First-principles data

Crystal  Symmetry  Functional  Result
YAgGa2Al  I-4m2  r2SCAN  average Bader volume per Y atom 16.9 Å3; average Bader volume per Ag atom 21.7 Å3; average Bader volume per Ga atom 22.5 Å3; average Bader volume per Al atom 11.2 Å3
Y$_{4}$RhSb (yttrium rhodium antimonide)  P2$_{1}$/m, #11  r2SCAN  average Bader volume per Y atom 20.8 Å3; average Bader volume per Rh atom 37.6 Å3; average Bader volume per Sb atom 43.1 Å3
CsAuI2Br2  P21/c  r2SCAN+rVV10  average Bader volume per Cs atom 38.1 Å3; average Bader volume per Au atom 24.0 Å3; average Bader volume per I atom 45.3 Å3; average Bader volume per Br atom 36.8 Å3
Y$_{3}$Ti$_{3}$O$_{8}$Se$_{2}$  P2$_{1}$/m, #11  r2SCAN+U  average Bader volume per Y atom 13.2 Å3; average Bader volume per Ti atom 7.5 Å3; average Bader volume per O atom 13.1 Å3; average Bader volume per Se atom 31.5 Å3
MgRh$_{6}$B$_{5}$ (magnesium rhodium boride)  C2/m, #12  r2SCAN  average Bader volume per Mg atom 6.0 Å3; average Bader volume per Rh atom 16.2 Å3; average Bader volume per B atom 7.9 Å3
Ta$_{5}$GaGe$_{2}$ (tantalum gallium germanide)  I4/mcm, #140  r2SCAN  average Bader volume per Ta atom 16.3 Å3; average Bader volume per Ga atom 17.2 Å3; average Bader volume per Ge atom 17.1 Å3
Na$_{5}$TlS$_{4}$ (sodium thallium sulfide)  P2$_{1}$/m, #11  r2SCAN  average Bader volume per Na atom 10.0 Å3; average Bader volume per Tl atom 24.6 Å3; average Bader volume per S atom 40.1 Å3
La$_{3}$GaP (lanthanum gallium phosphide)  C2/m, #12  r2SCAN+rVV10  average Bader volume per La atom 30.0 Å3; average Bader volume per Ga atom 32.8 Å3; average Bader volume per P atom 31.5 Å3